Simulation summary

stishovite (SiO2), at 4 GPa
functional: PBEsol
remark: doubtful
enthalpy difference with respect to the P41212 structure: -65.29 meV atom⁻¹